{"compound": "monoclinic HfO2(010) between TiN(001) electrodes with 7.5 more O per nm²", "system": "Al on N's site (in the electrode's outer plane; nearest its centre are Al at 0.0 Å, O at 1.8 Å and N at 2.0 Å) in a stack", "method": "PBEsol on r2SCAN geometries", "remark": "atoms' shifts narrowly missed their lab check; one small model of the interface; includes a wider rearrangement of the stack; atoms move off their sites", "initial-state Ti 2p BE with the defect minus that without it, for one atom 2.8 Å from the defect center [eV]": 0.03, "initial-state Ti 2p BE with the defect minus that without it, for one atom 2.9 Å from the defect center [eV]": -0.43, "defect-induced ΔE_B(Ti 2p) (initial state, averaged over 2 atoms 3.0 Å from the defect center) [eV]": -0.11, "initial-state Ti 2p BE with the defect minus that without it, for one atom 3.1 Å from the defect center [eV]": -0.81, "defect-induced Ti 2p XPS binding energy shift in the initial-state approximation for the one atom of the lower-valued of 2 types located 3.2 Å from the center of the defect [eV]": -0.62, "defect-induced initial-state Ti 2p binding-energy shift for one atom 3.2 Å from the defect center (higher-valued of 2 site types at that distance) [eV]": -0.18}